{"compound": "rhombohedral RbSmS₂ (101̄1)/tetragonal CuGaSe₂ (110) interface", "method": "r²SCAN+rVV10", "ideal work of separation [J/m²]": 0.443, "shortest distance across the interface [angstrom]": 2.25, "interface dipole [eV]": -1.71}
{"compound": "Fm-3m PrH2(111) on R-3m KPrTe2(10-11), fit 4", "method": "r²SCAN+rVV10", "remark": "this method failed a lab check: work of separation", "ideal work of separation [J/m²]": 0.560}
{"compound": "tetragonal Ca₄Bi₂O (001)/tetragonal MgF₂ (100) interface", "method": "r²SCAN+rVV10", "ideal work of separation [J/m²]": 0.804, "shortest distance across the interface [angstrom]": 2.25, "interface dipole [eV]": -0.455}
{"compound": "P4/nmm BaHfN2(001) on P63/mmc CuAlO2(10-10)", "method": "r²SCAN+rVV10", "ideal work of separation [J/m²]": 0.465, "shortest distance across the interface [angstrom]": 3.12, "interface dipole [eV]": -1.33}
{"compound": "tetragonal TiAl₃ (001)/rhombohedral YOF (0001) interface", "method": "r²SCAN+rVV10", "remark": "this method failed a lab check: work of separation", "ideal work of separation [J/m²]": 0.582}
{"compound": "trigonal BaMg₂P₂ (0001)/orthorhombic Ag₃AsS₄ (010) interface", "method": "r²SCAN+rVV10", "ideal work of separation [J/m²]": 0.919, "shortest distance across the interface [angstrom]": 2.16, "interface dipole [eV]": -1.23}
{"compound": "cubic HfW₂ (100)/hexagonal BeO (101̄0) interface, fit 3", "method": "r²SCAN+rVV10", "remark": "this method failed a lab check: work of separation", "ideal work of separation [J/m²]": 1.40}
{"compound": "orthorhombic BaBr₂ (001)/tetragonal CuGaS₂ (101) interface", "method": "r²SCAN+rVV10", "ideal work of separation [J/m²]": 0.361, "shortest distance across the interface [angstrom]": 2.50, "interface dipole [eV]": -1.03}
{"compound": "Pm-3m LiTl(110) on P63mc AlN(11-20)", "method": "r²SCAN+rVV10", "remark": "this method failed a lab check: work of separation", "ideal work of separation [J/m²]": 1.08}
{"compound": "cubic Cu (111)/orthorhombic Ca₂SiO₄ (100) interface, fit 2", "method": "r²SCAN+rVV10", "remark": "this method failed a lab check: work of separation", "ideal work of separation [J/m²]": 0.750}
{"compound": "tetragonal InGaSb₂ (100) [zincblende (110)]/cubic KI (100) interface", "method": "r²SCAN+rVV10", "ideal work of separation [J/m²]": 0.188, "shortest distance across the interface [angstrom]": 3.11, "interface dipole [eV]": 0.722}
{"compound": "Cmcm Pd3Te2(010) on P63/mmc Hf3Al3C5(0001)", "method": "r²SCAN+rVV10", "ideal work of separation [J/m²]": 2.74, "shortest distance across the interface [angstrom]": 2.27, "ΔΦ (Pd₃Te₂ relative to Hf₃Al₃C₅) [eV]": 1.52}
{"compound": "R-3m PtCoO2(0001) on I41/amd TiO2(101)", "method": "r²SCAN+rVV10", "remark": "this method failed a lab check: work of separation", "ideal work of separation [J/m²]": 2.46}
{"compound": "cubic ZnTe (110)/rhombohedral MnTiO₃ (101̄4) interface", "method": "r²SCAN+rVV10", "ideal work of separation [J/m²]": 0.517, "shortest distance across the interface [angstrom]": 1.98, "interface dipole [eV]": 0.403}
{"compound": "cubic Ag (111)/trigonal Si₃N₄ (101̄0) interface", "method": "r²SCAN+rVV10", "remark": "this method failed a lab check: work of separation", "ideal work of separation [J/m²]": 1.36}
{"compound": "cubic MgAu (111)/hexagonal BaAl₂O₄ (0001) interface", "method": "r²SCAN+rVV10", "remark": "this method failed a lab check: work of separation", "ideal work of separation [J/m²]": 1.63}
{"compound": "cubic YB₆ (110)/cubic PbTe (110) interface", "method": "r²SCAN+rVV10", "remark": "this method failed a lab check: work of separation", "ideal work of separation [J/m²]": 1.15}
{"compound": "I-4 Cu2ZnSnSe4(100) on Fd-3m ZnAl2O4(100)", "method": "r²SCAN+rVV10", "ideal work of separation [J/m²]": 1.41, "shortest distance across the interface [angstrom]": 1.97}
{"compound": "cubic Li (110)/hexagonal MgB₂ (101̄1) interface", "method": "r²SCAN+rVV10", "ideal work of separation [J/m²]": 1.83, "shortest distance across the interface [angstrom]": 2.22, "ΔΦ (Li relative to MgB₂) [eV]": -0.376}
{"compound": "I4/mcm W5Si3(100) on Fm-3m SrSe(100)", "method": "r²SCAN+rVV10", "remark": "this method failed a lab check: work of separation", "ideal work of separation [J/m²]": 1.21}
{"compound": "Fm-3m SrCl2(111) on Pmna PdP2O6(210)", "method": "r²SCAN+rVV10", "ideal work of separation [J/m²]": 1.16, "shortest distance across the interface [angstrom]": 2.26, "interface dipole [eV]": -1.36}
{"compound": "rhombohedral Ba₂PCl (101̄4)/cubic PbSe (110) interface", "method": "r²SCAN+rVV10", "ideal work of separation [J/m²]": 0.703, "shortest distance across the interface [angstrom]": 2.58, "interface dipole [eV]": -1.35}
{"compound": "Ia-3 La2O3(110) on F-43m InP(110)", "method": "r²SCAN+rVV10", "ideal work of separation [J/m²]": 1.30, "shortest distance across the interface [angstrom]": 2.12, "interface dipole [eV]": -2.67}
{"compound": "orthorhombic ZnGeN₂ (010)/orthorhombic P (010) interface", "method": "r²SCAN+rVV10", "ideal work of separation [J/m²]": 0.550, "shortest distance across the interface [angstrom]": 1.72, "interface dipole [eV]": -0.0201}
{"compound": "tetragonal TaNi₂ (001)/cubic PbSe (100) interface", "method": "r²SCAN+rVV10", "remark": "this method failed a lab check: work of separation", "ideal work of separation [J/m²]": 1.99}
{"compound": "rhombohedral KPrO₂ (101̄4)/tetragonal Cu₂ZnSnS₄ (001) interface", "method": "r²SCAN+rVV10", "ideal work of separation [J/m²]": 1.10, "shortest distance across the interface [angstrom]": 1.93}
{"compound": "hexagonal NbN (101̄1)/orthorhombic HfGe₂ (010) interface", "method": "r²SCAN+rVV10", "ideal work of separation [J/m²]": 3.75, "shortest distance across the interface [angstrom]": 2.32, "ΔΦ (NbN relative to HfGe₂) [eV]": -0.279}
{"compound": "P4/mmm Ba2Nb5O9(001) on Pm-3m CoAl(110)", "method": "r²SCAN+rVV10", "ideal work of separation [J/m²]": 2.12, "shortest distance across the interface [angstrom]": 2.34, "ΔΦ (Ba₂Nb₅O₉ relative to CoAl) [eV]": -2.18}
{"compound": "Im-3m Li(110) on Pnma Pd3B(010), fit 2", "method": "r²SCAN+rVV10", "ideal work of separation [J/m²]": 2.83, "shortest distance across the interface [angstrom]": 2.46, "ΔΦ (Li relative to Pd₃B) [eV]": -0.999}
{"compound": "cubic Al (100)/cubic KCl (100) interface", "method": "r²SCAN+rVV10", "remark": "this method failed a lab check: work of separation", "ideal work of separation [J/m²]": 0.235}
{"compound": "cubic PbTe (100)/tetragonal PtS (101) interface", "method": "r²SCAN+rVV10", "ideal work of separation [J/m²]": 0.825, "shortest distance across the interface [angstrom]": 2.68, "interface dipole [eV]": -0.952}
{"compound": "cubic Nb (110)/rhombohedral RbNdSe₂ (101̄4) interface", "method": "r²SCAN+rVV10", "remark": "this method failed a lab check: work of separation", "ideal work of separation [J/m²]": 1.26}